Calculated properties

## alpha-antimony trioxide, (001) in-plane biaxial strain of -0.5%
r²SCAN+D3(BJ) results
density: 5.767 g/cm³
mean distance to the nearest neighbour: 1.987 Å
shortest distance from Sb to its first shell of neighbours: 1.987 Å
longest distance from Sb to its first shell of neighbours: 1.988 Å
strain normal to the (001) plane: 0.314 %
lab value: unstrained Sb2O3 (senarmontite, Fd-3m): density = 5.6 g/cm³ (specific gravity of mineral)

## silver aluminum telluride (AgAlTe$_{2}$) (R3m)
rev-vdW-DF2 results
density: 6.422 g/cm³
mean distance to the nearest neighbour: 2.788 Å
lattice constant a: 4.243 Å
lattice constant c: 19.41 Å
mean distance from the Al site to its 6 nearest neighbours: 2.806 Å

## Sr$_{2}$MnNiO$_{6}$ (P4/mmm)
DFT-PBEsol results
density: 5.931 g/cm³
mean distance to the nearest neighbour: 2.028 Å
lattice constant a: 3.796 Å
lattice constant c: 7.477 Å
mean distance from the Ni site to its 6 nearest neighbours: 1.895 Å

## KLaGeO$_{4}$ (P4/nmm)
DFT-r2SCAN results
density: 5.468 g/cm³
mean distance to the nearest neighbour: 2.111 Å
lattice constant a: 3.668 Å
lattice constant c: 14.21 Å
mean distance from the Ge site to its 5 nearest neighbours: 1.879 Å

## Au$_{8}$Sb$_{3}$As (P4mm)
DFT-PBEsol results
density: 14.17 g/cm³
mean distance to the nearest neighbour: 2.770 Å
lattice constant a: 3.994 Å
lattice constant c: 14.81 Å
mean distance from the Au site to its first shell of neighbours: 2.939 Å

## bromine trifluoride (BrF$_{3}$) (Cmc2$_{1}$)
r²SCAN+D3(BJ) results
density: 3.773 g/cm³
longest distance from Br to its first shell of neighbours: 1.799 Å

## Ga$_{3}$AlN$_{3}$As (P3m1)
DFT-PBE results
density: 5.178 g/cm³
mean distance to the nearest neighbour: 2.010 Å
lattice constant a: 3.381 Å
lattice constant c: 11.44 Å
mean distance from the As site to its 4 nearest neighbours: 2.386 Å

## HfVCN (R3m)
DFT (LDA) results
density: 10.60 g/cm³
mean distance to the nearest neighbour: 2.122 Å
lattice constant a: 3.056 Å
lattice constant c: 14.84 Å
mean distance from the V site to its 6 nearest neighbours: 2.104 Å